Simulation summary

CuInO2 in R3m, on the lattice of CuGaO2 | WC | density of states within about 0.2 eV of the Fermi level: 0.369 states/eV per atom | mean Fermi velocity: 1.978 10⁵ m/s
vanadium(IV) oxide (VO$_2$) in Pnnm, No. 58, in the MnO$_2$ lattice | PBE | density of states within about 0.2 eV of the Fermi level: 0.871 states/eV per atom | largest spin moment on one atom: 0.316 μB